Calculated properties

compound & space group & case & functional & remark & result \\
\hline
clean (-111) surface of HfO$_{2}$ in the monoclinic phase & - & band of the Hf-N stretch of N bonded to two C and Hf (mixed with the torsion of CH3 bonded to N; one mode per cell) at the reacting site after the step SiMe2(NMe2)2 → SiMe2(NMe2)* + NMe2*, supercell cross-section 1.3 nm² & r2SCAN+rVV10 & the product may have lower forms; less sure, as it couples to atoms that were held & contribution of the assigned motion to the band 33 % \\
cubic Si & Fd-3m & Ir substituting for Si at an undissociated screw dislocation, Burgers vector 1/2⟨110⟩, line along ⟨110⟩, core structure: glide set, reconstructed with a double period, one defect per 15.4 Å of line & dielectric-dependent r2SCAN hybrid on r2SCAN geometries & the same calculation in r2SCAN missed its lab check & defect–dislocation binding energy at midgap E$_{F}$, q = -1 at the core and q = +1 in the bulk, positive for attraction 0.93 eV \\
C-type Y$_{2}$O$_{3}$ & - & Mn at an interstitial site (Mn$_{i}$) & r2SCAN with HSE06 band edges & a lower state may be missing; less sure for a partly filled d or f shell; the host's gap may be too narrow & double donor level (+2/+1) above E$_{v}$ 3.94 eV; double donor level (+2/+1) below E$_{c}$ 1.71 eV; donor level (+1/0) above E$_{v}$ 4.67 eV; donor ionization energy (+1/0) 0.99 eV; acceptor ionization energy (0/-1) 4.93 eV; acceptor level (0/-1) below E$_{c}$ 0.73 eV \\
breakdown of Co(CO)$_{2}$(NO) already adsorbed on cobalt (0001) into Co(CO)$_{2}$* and NO* & - & - & harmonic transition-state theory on optB88-vdW//rev-vdW-DF2 & the same calculation in rev-vdW-DF2 missed its lab check on barriers & log10 of the reverse rate constant in s⁻¹ at 300 °C, per site at unit coverages 10.3 \\
aqueous Si(OH)$_{3}$-OSiH$_{3}$ + H$_{3}$PO$_{4}$ reaction (Si–O cleavage, SiO$_{2}$ cluster model) & - & no additional explicit H2O molecules, 1 mol/L etchant, associative route & DLPNO-CCSD(T)/CBS//B3LYP-D4 plus ωB97M-V/SMD solvation & this method missed its lab check; in ωB97M-V/SMD it lies below a neighboring minimum, so is no barrier from that side & Gibbs energy at 25 °C of the second transition state, where the silicon–oxygen bond breaks, referenced to infinitely separated reactants 61.1 kJ/mol \\
bare rutile GeO2(110) & - & etch step CH2F2(g) → CH2F (on 1 O) + F (on 1 Ge) (CH2F2 breaking its C-F bond), 1.07 nm² cell & rev-vdW-DF2//r2SCAN+rVV10 & not checked against measurements; sensitive to the slab's thickness & E$_{a}$ (from the adsorbed state) 1.20 eV; E$_{TS}$ (relative to separated reactants) 0.58 eV; backward activation energy E$_{a}$,b 2.28 eV; overall energy barrier (largest rise from any state to a later one) 1.20 eV \\
adsorbate-free AlN(10-10) & - & ordered monolayer of the carboxylic acid C19H38O2 (R-COOH → RCOO* + H*, R = octadecyl, H* on a surface anion), packing density 3.24 molecules/nm², 1 per supercell & BEEF-vdW on rev-vdW-DF2 geometries & this kind of calculation missed its lab check; such changes were mostly too negative & ΔΦ (vacuum level shift, no band bending) -1.40 eV \\
cubic Mo$_{3}$Si & Pm-3n & B at an interstitial site (B$_{i}$), most stable site, B taken from α-rhombohedral B & RPBE on rescaled r2SCAN geometries & not checked against measurements & energy of solution ΔE$_{sol}$ (ZPE not included) 3.15 eV \\